r²SCAN predicts that Zn2Pt5Nb (I4/mmm) (-3% biaxial strain in (001), no Poisson relaxation) has an average nearest-neighbor distance of 2.646 Å, a distance from zinc to the closest atom in its first coordination shell of 2.621 Å and a distance from Zn to its farthest first-shell neighbor of 2.722 Å.

HSE06+D3(BJ) gives C28H14I2N4 (P-1) a theoretical lowest direct bandgap of 0.328 eV.

GGA-PBEsol predicts that CdPbF4 (P4/mmm) has an electron effective mass of 0.47 m0.

r²SCAN gives WAlO4 (Immm) (remark: doubtful: the cells may differ in a second way, such as a distortion that only some of them made, so their differences needn't come from the stated change) an electronic density of states near the Fermi level (within about 0.4 eV) of 0.321 states/eV per atom.

r²SCAN predicts that Al2InB2As5 (P1) (P1 atomic arrangement with 63% mixed pairs) has an orientationally averaged effective hole mass (harmonic average) of 0.239 m0 and a ΔE relative to the Cm ordered structure (37% unlike pairs) of -17.93 meV per atom.

r²SCAN gives an atomically thin sheet of SnGeS4 an E_vac − E_CBM of 5.54 eV.

r²SCAN predicts that Li4CaP2 (Cmmm) has a mass per unit volume of 1.713 g/cc, an average nearest-neighbor distance of 2.509 Å, an a of 4.055 Å, a unit cell dimension c of 4.059 Å and a mean first-shell distance ⟨R⟩ for the Li site of 2.861 Å.

HSE06 gives Mo4La2O15 (P21/c) (+1% biaxial strain in (001), no Poisson relaxation) a theoretical bandgap of 4.72 eV.